Simulation summary

a-HfO$_2$ surface, F surface density 6.7 nm⁻², ligand transfer F* + Al(CH3)3 → CH3* + AlF(CH3)2, which hands CH3 to a top Hf atom (originally bonded to 5 F and 1 O), cell area 1.19 nm² / ωB97M-V//r2SCAN+rVV10 (remark: not checked against measurements; one patch of a glass that a learned potential made; the surface is metastable, as it has a lower form) / energy of the most strongly bound state found (relative to the separated reactants) -2.18 eV / reaction energy (from the most strongly bound state found to the separated products) 2.33 eV
α-AlF$_3$ (11-20) surface, ligand transfer F* + SiCl2(CH3)2 → Cl* + SiFCl(CH3)2, which hands Cl to a top Al atom (originally bonded to 5 F), cell area 1.39 nm² / RPBE//r2SCAN+rVV10 (remark: not checked against measurements) / energy of the most strongly bound state found (relative to the separated reactants) -0.39 eV / reaction energy (from the most strongly bound state found to the separated products) 0.36 eV
HfF$_4$ (100) surface, ligand transfer F* + AlCl(CH3)2 → Cl* + AlF(CH3)2, which hands Cl to a top Hf atom (originally bonded to 6 F), cell area 1.52 nm² / r2SCAN+rVV10 (remark: not checked against measurements) / energy of the most strongly bound state found (relative to the separated reactants) -2.04 eV / reaction energy (from the most strongly bound state found to the separated products) 2.06 eV
ScF3(100) at its fivefold site, ligand transfer F* + SiBr4 → Br* + SiFBr3, which hands Br to a top Sc atom (originally bonded to 5 F), 1.62 nm² cell / RPBE//r2SCAN+rVV10 (remark: not checked against measurements) / energy of the most strongly bound state found (relative to the separated reactants) 0.01 eV / reaction energy (from the most strongly bound state found to the separated products) -0.18 eV